DFT results

According to optPBE-vdW, a Ga dopant on a Hf site (Ga_{Hf}) in 1T-HfTe₂ (site fraction 1/9) has a substitution energy of 2.61 eV. At the DFT (r2SCAN) level, a (100) film of Ta₂Al₃ (about 9 Å thick, with copper in place of the outermost aluminum) shows a calculated band gap of 0.00 eV. According to DFT (PBEsol), tetragonal Mg₂LaZn₂ (No. 139) has a mean atomic volume of 22.3 A^3/atom. At the DFT (PBEsol) level, the (100) surface of MgZnO2 (Pmmn) (4.5 Å film) shows a surface energy per unit area of 2.08 J/m². At the DFT (r2SCAN) level, a neutral vacancy on the Ta sublattice (V_{Ta}) in rhombohedral Mg₅Ta₃N₈ (No. 166) (cell size N_atoms = 32) shows an average outward displacement of the defect's nearest neighbors of 0.138 Å and a maximum change in position of a host atom of 0.196 Å. According to DFT (PBEsol), a neutral N interstitial defect (Nᵢ) in hexagonal BaCo₂Ga₉ (No. 191) (cell size N_atoms = 24) has a DOS within ~0.4 eV of E_F of 0.271 states/eV per atom. At the hybrid DFT (HSE06) level, a (101̄0)-oriented surface of rhombohedral Mg₄Au₃As (No. 166) (t_film = 5.3 Å) shows a DOS within ~0.2 eV of E_F of 0.236 states/eV per atom. According to GW (G₀W₀@PBEsol), a sheet of monoclinic ordered ZrS₁.₇₅Se₀.₂₅ (No. 8) (2 monolayers) has a calculated smallest direct gap of 1.956 eV. According to hybrid DFT (HSE06), the (11-20) surface of InAl2NAs2 (P3m1) (7.7 Å film) has a calculated smallest direct gap of 1.662 eV. According to DFT (r2SCAN), a (100)-oriented surface of monoclinic Zr₂NiCu (No. 11) (t_film = 9.9 Å) has an average nearest-neighbor distance ⟨d_NN⟩ of 2.558 Å, a distance between the top and bottom atomic planes of the slab of 8.014 Å and a minimum interatomic distance of 2.482 Å. At the DFT (PBEsol) level, a Rh dopant on a Pd site (Rh_{Pd}) in delafossite PdCoO₂ (site fraction 1/7) shows a DOS within ~0.4 eV of E_F of 0.400 states/eV per atom. At the DFT (r2SCAN) level, an Al dopant on a Ga site (Al_{Ga}) in triclinic In₃GaAs₃Sb (No. 1) (site fraction 1/4) shows a unit-cell edge length a of 4.312 Å, a lattice constant b of 7.489 Å, a unit-cell parameter c of 7.517 Å, an average distance from the impurity site to the 4 nearest atoms of 2.564 Å and a volumetric strain based on volume per atom of -0.026 %. According to hybrid DFT (HSE06), FeRh2Pt (P4/mmm) has a DOS within ~0.4 eV of E_F of 0.465 states/eV per atom, a spin polarisation near the Fermi level of 14.41 % and a largest local magnetic moment (spin contribution) of 3.708 μB. According to PET-OMat-S (machine-learned potential), monoclinic Ba₃Pd₂Zn₄ (No. 12) has a heat of formation of -0.41 eV/atom. According to DFT-LDA, MgAlGaO4 (Imma) (remark: doubtful: it includes the strain energy of another functional's geometry) has a mixing enthalpy with respect to Fd3̄m MgAl₂O₄ and Fd3̄m MgGa₂O₄ of 7.305 meV per atom. At the SevenNet-l3i5 (machine-learned potential) level, Pt4Cu3 (I4/mmm) shows a lowest zone-center optical phonon frequency (negative if imaginary) of 54.54 1/cm.